DFT (r2SCAN) predicts that a Zn atom (bonded to 5 O; 3.64 Å from the defect) at interstitial H (charge -1; as H on metal; nearest metals Zn at 1.7 Å, In at 1.8 Å, Ga at 2.5 Å, Zn at 3.3 Å and Zn at 3.3 Å) in amorphous InGaZnO4 (cooled at 270 K/ps) (remark: not checked against measurements; a learned potential made the glass; usually not the lowest form at this charge; without the cell's charged background, about 0.2 eV higher per unit of positive charge; with the core hole its sign may differ) has a Zn 1s BE shift (initial state only) vs. mean Zn BE of the defect-free film of -0.14 eV and a Zn 1s binding energy shift in the initial-state approximation, relative to the same atom without the defect of -0.01 eV.
transition-state theory on r²SCAN+rVV10 gives the reaction C2H3O2* + H* → AcOH at a full inhibitor layer of acetic acid (bound by AcOH + NH2* → C2H3O2* + NH3; 4.3 per nm²) on amorphous Si3N4 with 4.3 NH2 and 4.3 NH per nm² (1.16 nm² cell) (remark: this method missed its lab check on layers' densities and losses; its edge-sharing tetrahedra may be unusually reactive; one patch of a glass that a learned potential made; the slab has a lower form) an E$_{a}$,des of the gaseous product at 250 °C (Arrhenius) of 2.11 eV, a log10 of the product desorption prefactor in s⁻¹ (250 °C) of 18.3 and a log10(k$_{des}$/s⁻¹) of the gaseous product at 250 °C of -2.1.
PBEsol (partly with r²SCAN force constants) + T-matrix and Boltzmann transport predicts that a beryllium substitutional on silicon in zinc-blende Ge$_{0.5}$Si$_{0.5}$ (ordered cell, defect charge -2, defect density 1e20 cm⁻³, relaxation time approximation at 300 K, scattering by free carriers not included) (remark: the same calculation in r2SCAN missed its lab check on dopants that give free carriers; the change in the bonds probably reaches beyond the atoms calculated; the real, disordered material conducts heat much less well) has a frequency below which phonons carry 50% of the heat of 1.7 THz and a phonon mean-free-path threshold below which 50% of heat conduction occurs of 870 nm.
hybrid DFT (HSE06) gives model 2 of the a-SiO$_{2}$/a-InGaZnO$_{4}$ interface with a nearby O vacancy and added N (5.7 Å into the a-SiO$_{2}$ from interface 1) (remark: one site in one model) a net spin moment, q = +1 of 2 μ_B, a length of the shortest bond formed by the N atom, with Si, charge state +1 of 1.794 Å, an IAO charge of the N atom, charge state +1 of -0.34 e and a largest Hirshfeld-projected spin on any one atom, an N atom, charge state +1 of 1.54 μ_B.
DFT (r2SCAN) gives w-AlN with 18.8% Ge and 6.25% compensating vacancies on the cation sublattice (fully relaxed, single Al$_{36}$Ge$_{9}$N$_{48}$ SQS, single domain) (remark: not checked against measurements) an elastic stiffness coefficient c11 (Voigt notation) of 356 GPa, an elastic stiffness coefficient c12 (Voigt notation) of 119 GPa, an elastic stiffness coefficient c13 (Voigt notation) of 93 GPa, an elastic stiffness coefficient c33 (Voigt notation) of 340 GPa and an elastic stiffness coefficient c44 (Voigt notation) of 107 GPa.
a collision-limit estimate on ωB97M(2)//PBE0-D3(BJ) gives the gas-phase reaction HfCl4(thf) → HfCl4 + THF (thf: tetrahydrofuran) (remark: not checked against measurements) a log10 of an upper bound on the high-pressure rate constant in s⁻¹ at 200 °C of 7.5, a log10 of an upper bound on the high-pressure rate constant in s⁻¹ at 300 °C of 9.4 and a log10 of an upper bound on the high-pressure rate constant in s⁻¹ at 400 °C of 10.6.
DFT-PBEsol gives Y-substituted Pbca Hf$_{0.5}$Zr$_{0.5}$O$_{2}$ (antipolar orthorhombic), Y/(all cations) = 6.25%, compensating O vacancy site fraction = 1.56% (epitaxially strained to the (111) plane of the polar phase at -1% biaxial strain, in its own lowest-energy orientation, single Hf$_{15}$Zr$_{15}$Y$_{2}$O$_{63}$ SQS) (remark: not checked against measurements) an energy difference from the polar Pca2_1 film, E − E$_{film}$(Pca2_1) of -10.4 meV per formula unit.
RPBE-D3//r²SCAN+rVV10 gives benzotriazole adsorbed on α-cristobalite SiO2(101) with 4.9 single silanols per nm² (coverage 0.61 per nm², intact) (remark: the same calculation in r2SCAN+rVV10 missed its lab check) an E$_{ads}$ (negative for stable adsorption) of -0.97 eV.
hybrid DFT (HSE06) gives La on Cd's site in wurtzite CdS [P63mc] (remark: this method missed its lab check) a most positive thermodynamically stable charge state of 1 e and a minimum stable charge q$_{min}$ of 0.00 e.
DFT (r2SCAN) predicts that the 24 Zn atoms in amorphous multicomponent oxide with In, Ga and Zn cations in a mole ratio of 4:2:3 (pristine, quenched model 3) (remark: such values missed their lab check; a learned potential made the glass) has a mean absolute ⁶⁷Zn quadrupolar coupling constant C_Q over all sites of 23.9 MHz, an average magnitude of C_Q(⁶⁷Zn) for the 19 Zn atoms bonded to 4 O of 21.4 MHz and an average magnitude of C_Q(⁶⁷Zn) for the 3 Zn atoms bonded to 5 O of 21.8 MHz.
DFT-PBEsol predicts that the band of the rock of GeH3 bonded to Ge (2 modes per cell) at the reacting site after the step GeH4(g) + Cl* → GeH3* + HCl(g) (at a surface Ge atom next to Si) on Cl-passivated Si(001)-2×1 (cell area 2.4 nm²) (remark: not checked against measurements; the product may have lower forms; rough, from few k-points) has an infrared intensity per cell, sum of the two in-plane polarizations of 24 km/mol.
HSE06 on r²SCAN geometries predicts that an O atom (bonded to 1 In, 1 Ga and 2 Zn; 3.35 Å from the defect) at an O vacancy (charge 0; the missing O was bonded to 3 In and 1 Zn; nearest metals In at 1.7 Å, In at 2.1 Å, Zn at 2.3 Å, In at 2.4 Å and Zn at 3.3 Å) in amorphous multicomponent oxide with In, Ga and Zn cations in a mole ratio of 4:1:1 (remark: such values missed their lab check; a learned potential made the glass; it may ionize in a larger cell) has a ¹⁷O quadrupolar coupling constant C_Q of 2.27 MHz.